Calculated properties

[AM05] trigonal BaPb₂S₃ (space group #164), neutral Pb-on-S antisite defect (PbS) (next to 6 Pb), 24-atom cell (remark: doubtful: the moment doesn't fit the electron count, so bands are partly filled on this k-mesh): net spin magnetization integrated over the cell = 1.668 μB, max. atomic spin moment ms = 0.643 μB